According to r²SCAN, Ba3IrN3 in P63/m has an atomic volume of 22.8 Å^3/atom.

According to HSE, BaAgTiNbO6 in F-43m has an atomic volume of 12.4 Å^3/atom.

At the r²SCAN level, GdYC4 in Cmmm shows an atomic volume of 14.3 Å^3/atom.

According to r2SCAN+rVV10, Lu2ZnS4 (lutetium zinc sulfide) in P3m1 has an atomic volume of 22.2 Å^3/atom.